formula & case & functional & remark & activation energy for migration of the Mg interstitial or interstitialcy along [$\bar{1}$01] [eV] & activation energy for migration of the Mg interstitial or interstitialcy along [1$\bar{2}$1] [eV] \\
\hline
Mg diffusion along the coincidence interface of Cu(111) with Ti(0001) & 4:3 interface supercell, azimuthal rotation 30°, misfit strain of -0.6% and -0.6% taken up by Ti & DFT-PBEsol & the same calculation in r2SCAN missed its lab check; an idealized interface; may depend on the cell's width & 1.34 & 1.34 \\